At the transition-state theory on rev-vdW-DF2//r2SCAN+rVV10 level, the reaction MoCl5 → MoCl4* + Cl* at a full inhibitor layer of 1-hexyne (bound by BuCCH → C6H9* + ½ H2; 5.4 per nm²) on W(110) (clean surface) (1.48 nm² slab cell, gas phase at 10 Pa) (remark: not checked against measurements; an unconfirmed saddle; the top may be a constrained point on the way into the layer; with estimated vibrations) shows a log10 of the reverse rate constant in s⁻¹ (400 °C) of 7.7. According to transition-state theory on optB88-vdW//r2SCAN+rVV10, the reaction O-H* + HfCl4 → O-HfCl3* + HCl at a full inhibitor layer of bis(dimethylamino)dimethylsilane (bound by SiMe2(NMe2)2 + H* → SiC4H12N* + C2H7N; 1.7 per nm²) on amorphous HfO₂ with 6.7 OH per 100 Å² of surface (1.19 nm² slab cell, gas phase at 10 Pa) (remark: not checked against measurements; one patch of a glass that a learned potential made; other bonds change too; with estimated vibrations) has a log10 of the reverse rate constant in s⁻¹ (250 °C) of -4.0, a Arrhenius activation energy of desorption of the gaseous product (250 °C) of 0.34 eV and a log10 of the rate constant of desorption of the gaseous product in s⁻¹ (250 °C) of 10.9. According to transition-state theory on optB88-vdW//r2SCAN+rVV10, the reaction HfI4 → HfI3* + I* at a full inhibitor layer of pyridine (bound by pyridine → pyridine*; 2.5 per nm²) on Ru(0001) (clean surface) (1.57 nm² slab cell, gas phase at 10 Pa) (remark: not checked against measurements; from a constrained structure, not a true saddle; the inhibitors move aside, over an unknown barrier; with estimated vibrations) has a log10 of the reverse rate constant in s⁻¹ (250 °C) of 11.9 and a log10 of the forward rate per site in s⁻¹, ignoring the reverse reaction (250 °C) of 3.9.